GGA-PBEsol run on rhombohedral CGePb2(11-20) slab (#160), slab thickness = 4.0 Å finished: ionisation energy = 4.47 eV
MEAM (force field) run on L12 Ni3Pt(111) slab, slab thickness = 8.4 Å finished: surface energy = 1.61 J/m^2
PET-MAD-S 1.6 (machine-learned potential) run on cubic Ag3Zn (#221) finished: enthalpy of formation = -0.01 eV per atom
DFT-LDA run on tetragonal NNbTa(100) slab (#129), slab thickness = 6.2 Å finished: D(E) averaged from about 0.2 eV below to about 0.2 eV above E_F = 0.814 states/eV per atom